| formula | symmetry | system | theory | remark | rigid ΔW$_{sep}$ per H atom (doped minus pure crystal) [eV] | σ$_{max}$ of the rigid traction–separation curve (estimated at the r²SCAN peak position) [GPa] | peak traction change Δσ$_{max}$/σ$_{max}$,0 relative to the pure crystal (estimated at the r²SCAN peak opening) [%] |
|---|---|---|---|---|---|---|---|
| molybdenum disilicide | I4/mmm | (001) cleavage with H occupying interstitial sites on the fracture plane, C11b structure, 2.44 H per nm² or 1 per 4 primitive cells of the plane, neutral cell, cut between atomic planes 1.33 Å apart, with Si outermost on both sides | r2SCAN+rVV10 on r2SCAN geometries | not checked against measurements | -0.47 | 36.2 | -0.3 |